Calculated properties

Task: estimate the PBEsol+DMFT result for infinite-layer CaCuO2 (+1.6% biaxial strain parallel to (110)).
Answer: largest lasting magnetic moment of any d shell in the paramagnetic regime 0.237 μB, max. d-shell μ_inst 0.791 μB and mass enhancement m*/m 2.071

Task: estimate the PBEsol+DMFT result for TaRuAs in F-43m.
Answer: largest lasting magnetic moment of any d shell in the paramagnetic regime 0.039 μB and max. d-shell μ_inst 1.451 μB

Task: estimate the PBEsol+DMFT result for Co9NiIr2 in P-62m.
Answer: largest lasting magnetic moment of any d shell in the paramagnetic regime 0.860 μB, max. d-shell μ_inst 1.658 μB and mass enhancement m*/m 2.151

Task: estimate the PBEsol+DMFT result for C15 NbCr2 in Fd-3m (+0.5% biaxial strain in the (001) plane).
Answer: largest lasting magnetic moment of any d shell in the paramagnetic regime 0.253 μB, max. d-shell μ_inst 2.007 μB and mass enhancement m*/m 1.265

Q: What does PBEsol+DMFT give for ScV3B8 in P6/mmm?
A: The largest lasting magnetic moment of any d shell in the paramagnetic regime is 0.137 μB, the max. d-shell μ_inst is 1.765 μB and the mass enhancement m*/m is 1.165.

Q: What does PBEsol+DMFT give for MnZn2CoSe4 in P-42m (+0.75% uniaxial strain along [001])?
A: The largest lasting magnetic moment of any d shell in the paramagnetic regime is 4.688 μB and the max. d-shell μ_inst is 4.720 μB.

Task: estimate the PBEsol+DMFT result for S3SeSnV in P3m1.
Answer: largest lasting magnetic moment of any d shell in the paramagnetic regime 0.658 μB, max. d-shell μ_inst 1.884 μB and mass enhancement m*/m 1.551

Q: What does PBEsol+DMFT give for Pb2S3Se3Ti in P3m1?
A: The largest lasting magnetic moment of any d shell in the paramagnetic regime is 0.000 μB, the max. d-shell μ_inst is 1.424 μB and the mass enhancement m*/m is 1.008.

Q: What does PBEsol+DMFT give for RuSn2 in I4/mcm?
A: The largest lasting magnetic moment of any d shell in the paramagnetic regime is 0.129 μB, the max. d-shell μ_inst is 1.453 μB and the mass enhancement m*/m is 1.135.

Q: What does PBEsol+DMFT give for TiP2S6 in R3?
A: The largest lasting magnetic moment of any d shell in the paramagnetic regime is 0.000 μB and the max. d-shell μ_inst is 1.439 μB.

Task: estimate the PBEsol+DMFT result for MgO4S2V2 in C2/m.
Answer: largest lasting magnetic moment of any d shell in the paramagnetic regime 0.044 μB and max. d-shell μ_inst 1.545 μB

Q: What does PBEsol+DMFT give for Co2P2Y in I4/mmm (-0.8% biaxial strain parallel to (100))?
A: The largest lasting magnetic moment of any d shell in the paramagnetic regime is 0.359 μB, the max. d-shell μ_inst is 1.378 μB and the mass enhancement m*/m is 1.664.

Q: What does PBEsol+DMFT give for HfMn3V2 in P4/mmm?
A: The largest lasting magnetic moment of any d shell in the paramagnetic regime is 0.850 μB, the max. d-shell μ_inst is 2.221 μB and the mass enhancement m*/m is 1.721.

Q: What does PBEsol+DMFT give for IrNi5 in Cmmm (-2.25% biaxial strain parallel to (010))?
A: The largest lasting magnetic moment of any d shell in the paramagnetic regime is 0.217 μB, the max. d-shell μ_inst is 1.057 μB and the mass enhancement m*/m is 1.669.

Q: What does PBEsol+DMFT give for IrMgRuSn in Imm2?
A: The largest lasting magnetic moment of any d shell in the paramagnetic regime is 0.057 μB, the max. d-shell μ_inst is 1.361 μB and the mass enhancement m*/m is 1.115.

Q: What does PBEsol+DMFT give for As2Mn in Pnnm?
A: The largest lasting magnetic moment of any d shell in the paramagnetic regime is 1.211 μB, the max. d-shell μ_inst is 2.175 μB and the mass enhancement m*/m is 2.607.